First-principles data

Task: estimate the PET-OMAD-S (machine-learned potential) result for ZrMoSi [Fmmm].
Answer: shear modulus (VRH average) 93.81 GPa, E_Hill 236.8 GPa, Poisson's ratio (Hill) 0.262, longitudinal wave velocity of the polycrystalline aggregate 6.269 km s⁻¹, S-wave velocity of the polycrystalline material 3.559 km s⁻¹ and θD from elastic constants 466.7 K

Q: What does B3PW91 give for alpha-PbO (-1.5% (110) biaxial strain)?
A: The calculated bandgap energy is 2.15 eV.
Experiment gives unstrained PbO (α-PbO litharge, tetragonal, P4/nmm) a band gap of 1.92 eV.